Calculations on rock-salt NbC (at 6 GPa) with PET-OMAD-S (machine-learned potential) (remark: without LO-TO splitting) yield a highest Γ-point phonon frequency of 545 cm^-1. Experimentally, NbC (Fm-3m) at ambient pressure has a zone-centre TO phonon of 17 THz (zone-centre optical mode, TO and LO not distinguished).
Calculations on BeCl2 in P3121 with PET-OMAD-S (machine-learned potential) (remark: without LO-TO splitting) yield a highest Γ-point phonon frequency of 599 cm^-1.
Calculations on rock-salt ZrN in Fm-3m (-0.75% biaxial strain in the (001) plane) with WC (remark: without LO-TO splitting) yield a highest Γ-point phonon frequency of 516 cm^-1.
With DFT-LDA, we obtain for rock-salt SnSe in Fm-3m, #225 (remark: without LO-TO splitting) a highest Γ-point phonon frequency of 41 cm^-1.